We ran PBEsol on Rb incorporated on the Cs sublattice in Cs2Sb2Al2O7 (P-3m1) (1 of 6 replaced) and found that its ΔE_sub is 0.0 eV.
When Pd substituting for Sn in Cu2HgSnTe4 (I-42m) (1 in 4) is calculated with r2SCAN, the ΔE_sub is 0.7 eV.
We ran LDA on Bi incorporated on the Si sublattice in dizirconium silicide (I4/mcm) (1 of 8 replaced) and found that its ΔE_sub is 1.8 eV.
When As substituting for S in PdS (P-3m1) (under +2% of biaxial strain in the (0001) plane, 1 in 18) is calculated with PBEsol, the ΔE_sub is -0.2 eV.
We ran r2SCAN+rVV10 on W incorporated on the Pb sublattice in beta-plumbic oxide (P42/mnm) (1 of 8 replaced) and found that its ΔE_sub is -5.1 eV.
When Sn incorporated on the In sublattice (4-fold site) in calcium indium oxide (CaIn5O8) (F-43m) (1 of 20 replaced) is calculated with TM (remark: doubtful: it includes the strain energy of another functional's geometry), the ΔE_sub is 0.2 eV.
When Al incorporated on the B sublattice (site 3 of 4) in iron cobalt nickel boride (FeCo2NiB4) (Pm) (1 of 16 replaced) is calculated with BLYP (remark: doubtful: it includes the strain energy of another functional's geometry), the ΔE_sub is 1.7 eV.
When Cr incorporated on the Ta sublattice in L12 Co3Ta (1 of 8 replaced) is calculated with PBEsol, the ΔE_sub is 1.3 eV.
We ran PBEsol on La substituting for Sr in Sr3Ni4Sb4 (I-42m) (1 in 9) and found that its ΔE_sub is -0.2 eV.
When N substituting for C (site 3 of 8) in Ti3Si5C8 (Pm) (1 in 16) is calculated with PBEsol, the ΔE_sub is -2.3 eV.
We ran PBEsol on Ni incorporated on the Fe sublattice in intermetallic LaFeSn3 (I4mm) (1 of 5 replaced) and found that its ΔE_sub is -0.8 eV.
We ran MS-B86bl on Ge substituting for Sn in Sr2SnO4 (P42/ncm) (1 in 4) (remark: doubtful: it includes the strain energy of another functional's geometry) and found that its ΔE_sub is 0.0 eV.
When Ga substituting for Rh in Ti2Rh (I4/mmm) (1 in 9) is calculated with HSE06, the ΔE_sub is 1.7 eV.
We ran r2SCAN+D3(BJ)-ATM on Mg substituting for Y in YSi2 (P6/mmm) (1 in 8) and found that its ΔE_sub is 2.9 eV.
When Co substituting for Ir (4-fold site) in Hf3Ir5B2 (P4/mbm) (1 in 20) is calculated with TM (remark: doubtful: it includes the strain energy of another functional's geometry), the ΔE_sub is 0.0 eV.
When C incorporated on the N sublattice (site 5 of 5) in scandium indium gallium nitride (Sc3In3Ga2N8) (C2/m) (1 of 24 replaced) is calculated with r2SCAN, the ΔE_sub is 3.5 eV.
When Au incorporated on the Ni sublattice (6-fold site) in intermetallic PuNi5 (P6/mmm) (1 of 30 replaced) is calculated with SOGGA (remark: doubtful: it includes the strain energy of another functional's geometry), the ΔE_sub is 0.4 eV.
We ran r2SCAN+D3(BJ) on Cd incorporated on the Ag sublattice (3-fold site) in calcium ruthenium silver oxide (Ca2RuAg3O6) (C2/m) (1 of 9 replaced) (remark: not the ground state; doubtful: it includes the strain energy of another functional's geometry) and found that its ΔE_sub is -0.9 eV.
When Ga incorporated on the Zn sublattice (12-fold site) in hafnium zinc nitride (Hf3Zn3N) (Fd-3m) (1 of 12 replaced) is calculated with PBEsol, the ΔE_sub is -0.4 eV.
When Pd incorporated on the Al sublattice in rhombohedral perovskite lanthanum aluminum oxide (1 of 8 replaced) is calculated with PBEsol, the ΔE_sub is 8.4 eV.
We ran PBEsol on Rb incorporated on the K sublattice (site 2 of 2) in potassium lead mercury chloride (K2PbHgCl6) (R3) (1 of 6 replaced) and found that its ΔE_sub is -0.1 eV.
We ran SOGGA on K substituting for Ba in BaMg2Ga6 (Immm) (1 in 4) (remark: doubtful: it includes the strain energy of another functional's geometry) and found that its ΔE_sub is 1.5 eV.
We ran r2SCAN on As incorporated on the N sublattice in Ba3NF3 (P21/m) (1 of 4 replaced) and found that its ΔE_sub is -0.5 eV.
When Se incorporated on the Te sublattice (5-fold site) in beta-tellurium(I) iodide (C2/m) (1 of 12 replaced) is calculated with rVV10, the ΔE_sub is 0.1 eV.